{"compound": "reaction IrCp(CO)2* → Ir(CO)2* + (Cp)* on Ir(111) precovered with 1.2 (Cp) per nm²", "system": "1.61 nm² cell", "method": "optB88-vdW//rev-vdW-DF2", "remark": "the same calculation in rev-vdW-DF2 missed its lab check on clean surfaces' barriers; an adsorbate's ring lies on the surface, and has nearly left its metal", "activation energy from the adsorbed reactant [eV]": 0.52}